monoclinic Cd4HgS3Te2 in #8, neutral antisite mercury on the tellurium sublattice (Hg_Te) (next to 2 Cd and 2 Hg), 30-atom cell, from the pure elements by HSE -> formation energy 2.09 eV
tetragonal HfNbZn2 in #123, neutral hafnium monovacancy (V_Hf), 32-atom cell, from the pure elements by r2SCAN+D3(BJ)-ATM+SOC -> formation energy 2.85 eV
monoclinic Ga4Al2P3As3 in #6, neutral antisite aluminum on the gallium sublattice (Al_Ga) (next to 2 As and 2 P), 24-atom cell by PBE0@PBE -> calculated largest spacing between adjacent energy levels near the Fermi level 2.560 eV, calculated energy separation between the highest filled and lowest empty states 2.560 eV
HfSn3S3Se5 in P3m1, neutral Se vacancy (site 3 of 5), 36-atom cell, from the pure elements by rVV10 -> formation energy 0.89 eV
MgCd2ZnS4 in R3m, (11-20) surface, 4.0 Å film by r²SCAN -> E_vac − E_CBM 3.62 eV
orthorhombic FeAl3Si2 in #60, zinc incorporated on the silicon sublattice (Zn_Si), 1 in 8 by r²SCAN -> ΔE_sub 0.44 eV
triclinic RhNi3Ag2 in #1 by HSE (remark: doubtful: the cells may differ in a second way, such as a distortion that only some of them made, so their differences needn't come from the stated change) -> net spin moment 0.58 μB per atom
orthorhombic black P by HSE06+D3(BJ) (remark: doubtful) -> calculated band gap 0.40 eV [experimental value: band gap = 0.3 eV (black phosphorus, bulk)]
Mg4Ta3MnN8 in R-3m by r²SCAN -> density of electronic states g(E) within roughly 0.4 eV on either side of the Fermi level 0.254 states/eV per atom, degree of spin polarisation around E_F 31.40 %, largest local magnetic moment (spin contribution) 3.973 Bohr magnetons
TaNbRh6 in P4/mmm by DFT-LDA -> density of electronic states g(E) within roughly 0.4 eV on either side of the Fermi level 0.633 states/eV per atom
tetragonal K3Ni2F7 in #139, neutral fluorine monovacancy (V_F) (site 1 of 3), 24-atom cell by GGA-PBEsol (remark: not the ground state) -> cell spin magnetic moment 7 Bohr magnetons, largest local magnetic moment (spin contribution) 1.619 Bohr magnetons
orthorhombic ZrTiCoGe in #26 by PET-OMat-S (machine-learned potential) -> incompressibility 136 GPa
tetragonal MgSc2Fe(110) surface in #123, 6.6 Å film by HSEsol -> calculated band gap 0.00 eV
rhombohedral Co4PtNi2 in #160 by r²SCAN -> net spin moment 1.31 μB per atom
monoclinic Sn3Si13 in #6, phosphorus incorporated on the silicon sublattice (P_Si) (site 4 of 13), 1 in 26 by r²SCAN -> cell length a 6.893 angstrom, b-axis lattice constant 3.997 angstrom, c-axis lattice parameter 13.06 angstrom, avg. dopant–NN distance (4 neighbors) 2.402 angstrom, per-atom volume change ΔV/V_0 -0.393 %
tetragonal BaSr15 in #123, neutral strontium monovacancy (V_Sr) (site 3 of 7), 32-atom cell by GGA-PBEsol -> density of electronic states g(E) within roughly 0.4 eV on either side of the Fermi level 1.414 states/eV per atom
hexagonal MgYZn in #189 by OFR2 -> density of electronic states g(E) within roughly 0.4 eV on either side of the Fermi level 0.719 states/eV per atom
tetragonal V2FeNiSn2(110) surface in #122, 8.1 Å film by GGA-PBEsol (remark: doubtful) -> mean distance to the closest neighbouring atom 2.343 angstrom, height difference between the highest and lowest nuclei in the film 6.789 angstrom, shortest nearest-neighbor distance 2.157 angstrom
tetragonal TiAu4Zn3 in #123 by HSEsol -> density of electronic states g(E) within roughly 0.4 eV on either side of the Fermi level 0.391 states/eV per atom
RhNi4 in I4/m, (110) surface, 7.9 Å film by r²SCAN -> work function φ 4.38 eV
SrNbIr2Al in I-4m2 by TASK -> density of electronic states g(E) within roughly 0.4 eV on either side of the Fermi level 0.730 states/eV per atom
trigonal Mg2SiO4 in #164, gold incorporated on the silicon sublattice (Au_Si), 1 in 6 by r²SCAN -> cell spin magnetic moment 1 Bohr magnetons, largest local magnetic moment (spin contribution) 0.654 Bohr magnetons
monoclinic NbWMo2C2(001) surface in #4, 18.2 Å film by HSE -> density of electronic states g(E) within roughly 0.2 eV on either side of the Fermi level 0.461 states/eV per atom
tetragonal Ag7Cu3(110) surface in #123, 6.0 Å film by GGA-PBEsol -> surface energy γ 1.24 J m⁻²
YbTl3, film with its surfaces parallel to the (111) planes, about 8 Å thick, with In for the outermost Tl by HSE (remark: doubtful) -> density of electronic states g(E) within roughly 0.2 eV on either side of the Fermi level 0.516 states/eV per atom
orthorhombic Ag2TeSe4 in #55, niobium incorporated on the tellurium sublattice (Nb_Te), 1 in 4 by MACE-MPA-0 (machine-learned potential) -> ΔE_sub -2.10 eV
orthorhombic Zr4Ni3PdBi4 in #42 by vdW-DF2 (remark: doubtful: it includes the strain energy of another functional's geometry) -> ΔH_f -0.28 eV atom⁻¹
trigonal Co3Pd2 in #156 by HSE -> ΔH_f -0.19 eV atom⁻¹
hexagonal MoVS3Te in #187, neutral antisite sulfur on the tellurium sublattice (S_Te), 36-atom cell, from the pure elements by rVV10 -> formation energy -1.64 eV
Ca2IrRhSi2 in P21/m by r²SCAN -> density of electronic states g(E) within roughly 0.4 eV on either side of the Fermi level 0.454 states/eV per atom
trigonal Nb6Si3S3Te2Se in #157 by rev-vdW-DF2 -> density of electronic states g(E) within roughly 0.4 eV on either side of the Fermi level 0.425 states/eV per atom, mixing enthalpy with respect to P3m1 Nb2SiSTe and P3m1 Nb2SiSSe -0.030 meV atom⁻¹
CaRu6P4 in P-6m2, neutral P vacancy (6-fold site), 33-atom cell, from the pure elements by DFT-LDA (remark: doubtful: it includes the strain energy of another functional's geometry) -> formation energy 5.11 eV